## ordered W0.5Mo0.5S2 [C2/m, monoclinic], isolated sheet, 1L
PBE results
remark: doubtful: it includes the strain energy of another functional's geometry
enthalpy of formation: -0.90 eV atom⁻¹

## ordered Cd0.5Mg0.5Mo0.5W0.5O4 [P2, monoclinic]
PBE results
enthalpy of formation: -2.05 eV atom⁻¹

## BiSb [R3m], (11-20) surface, 8.9 Å film
PBEsol results
ionization potential: 4.36 eV

## B2C2La [P4/mbm, tetragonal]
PBEsol results
enthalpy of formation: -0.48 eV atom⁻¹

## B2CNi2Y [I4/mmm, tetragonal], neutral V_{C}, pure-element reservoirs, 30-atom supercell
PET-OMat-S (machine-learned potential) results
formation energy E_f: 1.03 eV

## S8SnTi3, Bi_{Ti} in a sheet, 1/9 substitution
r2SCAN results
unit-cell edge length a: 7.103 Å
out-of-plane distance between the outermost atoms: 3.018 Å
⟨d⟩ from the doped site to its 6 NNs: 2.726 Å
change in the in-plane area per atom: 2.070 %

## Pb2W (0001) [P6_222, hexagonal], 12.6 Å thick
PBE results
remark: doubtful: it includes the strain energy of another functional's geometry
surface energy γ: 0.28 J/m^2

## O6Pb2ScTa [Amm2, orthorhombic], In_{Pb}, 1/8 substitution
PBE results
total spin moment per cell: 1 μ_B
largest on-site spin moment: 0.399 μ_B

## AuSb2 [Pa-3], (001) surface, 10.2 Å film
MACE-MPA-0 (machine-learned potential) results
surface energy γ: 0.35 J/m^2

## CuPt-type Ga0.5In0.5As (11-20), 6.2 Å thick
optB88-vdW results
ionization potential: 5.13 eV

## BrIPb [R3m, rhombohedral], isolated sheet, 2 layers thick
LDA results
remark: doubtful
ionization potential: 6.72 eV

## Al2Mg2N8Si3Zn [Pm, monoclinic]
SevenNet-l3i5 (machine-learned potential) results
bulk modulus B0: 175 GPa

## Na2CuF4 [P21/c], (010) surface, 9.2 Å film
PBEsol results
net magnetization: 0.14 μB per atom

## NiWO4 [P2/c], (001) surface, 9.8 Å film
PBEsol results
mean nearest-neighbour distance: 1.846 Å
film thickness (nucleus to nucleus): 9.046 Å
minimum distance between any two atoms: 1.764 Å

## In2PAs [I-42d]
PET-OMAD-S (machine-learned potential) results
bulk modulus B0: 59 GPa

## WMoO6 [Pmn21], sheet, 2 layers
rVV10 results
cleavage energy Ecl: 0.47 J/m^2

## face-centered cubic Pd (001), 17.7 Å thick
PBEsol results
work function: 5.20 eV
measured: Pd (Fm-3m): work function 5.12 eV (given as chemical potential of solid metal)

## AgTi2 (001) [I4/mmm, tetragonal], 12.1 Å thick
PBE results
surface energy γ: 2.76 J/m^2

## CePd2Si2 [I4/mmm, tetragonal], Al_{Si}, doped at 1 in 10, biaxially strained by -1.6% in the (001) plane
r2SCAN results
remark: doubtful
total spin moment per cell: 3.472 μ_B

## cuprite-type Au2O, neutral Au_{i}, 24-atom host supercell
r2SCAN results
maximum host-atom displacement: 1.529 Å

## 2H-Te2W, isolated sheet, 3 layers thick
r2SCAN+rVV10 results
ionization potential: 4.82 eV

## wurtzite MgSe (10-10) [P6_3mc, hexagonal], 3.7 Å thick
LDA results
EA: 3.10 eV

## CoRuSi2 [P2_1, monoclinic]
SevenNet-l3i5 (machine-learned potential) results
lowest optical-branch frequency at the BZ center (negative for an imaginary mode): 111.3 cm^-1

## ordered In0.5Al0.5BSb2 (010) [Cm, monoclinic], 4.0 Å thick
PBEsol results
ionization potential: 5.10 eV